Simulation summary

rhombohedral As3MgO6Rb in R3, No. 146
functional: GGA-PBEsol
formation energy per atom: -1.55 eV per atom

rhombohedral B2BaHfO6 in R-3, No. 148
functional: r²SCAN
formation energy per atom: -3.21 eV per atom

TiMoN in Imma
functional: r²SCAN+SOC
formation energy per atom: -0.91 eV per atom

tetragonal AlMoTi3W in I4/mmm, No. 139
functional: optB86b-vdW
formation energy per atom: -0.20 eV per atom

tetragonal AgLaSb in I41md, No. 109
functional: r²SCAN
formation energy per atom: -0.84 eV per atom

tetragonal AuNi2Y3 in P4/mmm, No. 123
functional: r²SCAN
formation energy per atom: -0.53 eV per atom

ScHfN in P-6m2
functional: r²SCAN+SOC
formation energy per atom: -1.36 eV per atom

cubic Ag3Te4Ti in P-43m, No. 215
functional: mBEEF
formation energy per atom: -0.40 eV per atom

monoclinic BrFrI2K2 in Cm, No. 8
functional: AM05
remark: doubtful: it includes the strain energy of another functional's geometry
formation energy per atom: -1.59 eV per atom

trigonal CdS5SeZn5 in P3m1, No. 156
functional: HSE
formation energy per atom: -0.88 eV per atom

Ag2Pd3Sn2 in R3m
functional: DFT-LDA
formation energy per atom: -0.35 eV per atom

tetragonal AgAl4Au3 in I4mm, No. 107
functional: r²SCAN
formation energy per atom: -0.28 eV per atom